Computed values

* trigonal ordered ZrSe0.5Te1.5 (P3m1), Nb(Zr) defect (next to 6 Te), 25% Nb doping: PBE+D3(BJ) density of states within about 0.4 eV of the Fermi energy 0.579 states/eV per atom
* monoclinic titanium niobium silicide (TiNbSi4) (P2_1/m): MS2 density of states within about 0.4 eV of the Fermi energy 0.387 states/eV per atom
* monoclinic hafnium zirconium nitride (HfZr2N3) (P2_1/m), V(N)^× defect (next to 2 Hf and 4 Zr), 24-atom host supercell: GGA-PBEsol density of states within about 0.4 eV of the Fermi energy 0.342 states/eV per atom
* tetragonal Cs2TeSeO8 (I-4m2): GGA-PBEsol density of states within about 0.4 eV of the Fermi energy 0.811 states/eV per atom
* tantalum tungsten molybdenum sulfide (TaWMoS6), V(S)^× defect (next to 1 Mo and 2 Ta) in a sheet, 27-atom host supercell: r²SCAN density of states within about 0.4 eV of the Fermi energy 0.368 states/eV per atom
* δ′-NbN, S(N) defect, on 1 of 18 sublattice sites: GGA-PBEsol density of states within about 0.4 eV of the Fermi energy 0.227 states/eV per atom
* monoclinic Hf5N5O2 (C2/m), V(Hf)^× defect (next to 5 N and 1 O), 36-atom host supercell: r²SCAN density of states within about 0.4 eV of the Fermi energy 0.086 states/eV per atom
* ZrTiBr3Cl3 (P31m), neutral Cl vacancy, 24-atom cell: LDA density of states within about 0.4 eV of the Fermi energy 0.500 states/eV per atom, DOS spin polarization near EF 54.16 %, net spin magnetisation per cell 1.92 Bohr magnetons, maximum spin magnetic moment on a single atom 0.655 Bohr magnetons
* tetragonal Ti3C2F (P-4m2): GGA-PBEsol density of states within about 0.4 eV of the Fermi energy 0.756 states/eV per atom, modulus of rigidity (Hill average) 70.01 GPa, Young's modulus E in the Hill approximation 183.1 GPa, elastic tensor component C11 375.4 GPa, elastic tensor component C12 83.31 GPa, elastic tensor component C13 77.48 GPa
* trigonal TaMoSe2Te2 (P3m1), Te(Se)^× defect (next to 3 Mo), 24-atom host supercell: LDA density of states within about 0.4 eV of the Fermi energy 0.475 states/eV per atom
* trigonal ordered Sn0.125Ge0.75Si0.125 (P3m1), V(Si)^× defect, 32-atom host supercell: optB86b-vdW density of states within about 0.4 eV of the Fermi energy 0.210 states/eV per atom
* cubic intermetallic AuCd3 (Pm-3m), Ga(Au) defect, on 1 of 8 sublattice sites: WC density of states within about 0.4 eV of the Fermi energy 0.281 states/eV per atom